Crystal & Case & Theory & Remark & Quadrupole coupling C_Q of ¹⁷O [MHz] \\
\hline
amorphous InGaZnO4 of low density (5.53 g/cm³) & O atom (bonded to 2 In and 1 Ga; 3.95 Å from the defect) at an O vacancy (charge +2; the missing O was bonded to 3 In and 1 Zn; nearest metals In at 2.2 Å, In at 2.4 Å, In at 2.8 Å, In at 3.3 Å and Zn at 3.5 Å) & LAK on r2SCAN geometries & such values missed their lab check; a learned potential made the glass; includes a lasting rearrangement of the glass & 4.64 \\